We ran r2SCAN+U on EuCu3Fe4O12 (space group Im-3) and found that its main component V_zz of the EFG tensor at Cu is -13.2 ×10²¹ V/m², its η of the EFG at Cu is 0.27, its magnitude of the Cu quadrupole coupling constant is 70.2 MHz, its frequency of the uppermost Cu NQR line is 35.5 MHz, its main component V_zz of the EFG tensor at Fe is -0.77 ×10²¹ V/m² and its η of the EFG at Fe is 0.91. We ran r2SCAN+rVV10 on HoInSe2 (space group R-3m, #166) and found that its energy offset between the first and second valence bands is 1.57 eV. We ran r2SCAN on Sc4BiSb2As (space group P2/m, #10) and found that its 11 component of the elastic stiffness tensor in Voigt notation is 127 GPa, its 12 component of the elastic stiffness tensor in Voigt notation is 40.1 GPa, its 13 component of the elastic stiffness tensor in Voigt notation is 52.0 GPa, its 22 component of the elastic stiffness tensor in Voigt notation is 126 GPa, its 23 component of the elastic stiffness tensor in Voigt notation is 52.1 GPa and its 33 component of the elastic stiffness tensor in Voigt notation is 115 GPa. We ran r2SCAN on Ti2TaPtN (space group P4/mmm, #123) and found that its average titanium spin moment with its induced spin polarisation included is 0.48 Bohr magnetons. When Fe6RhIr (space group P4/mmm) is calculated with r2SCAN, the ω_p is 5.28 eV, the root-mean-square Fermi velocity is 6.88 ×10⁵ m/s, the resistivity–mean free path product (ρλ) is 13.9 ×10⁻¹⁶ Ω m², the minimum plasma energy ħω_p is 5.24 eV, the largest intraband plasma frequency is 5.36 eV and the ρλ product along the best axis is 13.3 ×10⁻¹⁶ Ω m². When Rb2H7P3O9 (space group P-1, #2) is calculated with r2SCAN shifted to the HSE06 gap, the long-wavelength index of refraction is 1.50, the high-frequency relative permittivity is 2.24, the refractive index at 589 nm is 1.51, the long-wavelength birefringence is 0.037, the birefringence (λ = 589 nm) is 0.038 and the Abbe value is 73. When YCrFeSi2 (space group I-4m2, #119) is calculated with r2SCAN, the number of electrons in occupied 4d states per Y atom is 2.2, the DOS-weighted average of E − E_F over occupied Y 4d states is -2.73 eV, the number of electrons in occupied 3d states per Cr atom is 5.2, the DOS-weighted average of E − E_F over occupied Cr 3d states is -1.91 eV, the number of electrons in occupied 3d states per Fe atom is 6.8 and the DOS-weighted average of E − E_F over occupied Fe 3d states is -2.24 eV. When VWP2 (space group P-3m1, #164) is calculated with r2SCAN, the V/N is 14 Å^3/atom. We ran r2SCAN on Ti4MnBi2 (space group I4/mcm, #140) and found that its formation energy per atom is -0.3 eV/atom. When Co2GeSi (space group P2_1, #4) is calculated with r2SCAN, the V/N is 11 Å^3/atom. We ran r2SCAN on CrRhIr3 (space group Cm) and found that its magnetization is 0.020 T and its spin polarization ratio at the Fermi level is 3 %. We ran r2SCAN on NiPtCuAl (space group F-43m) and found that its net magnetization is 0.1 μ_B/atom.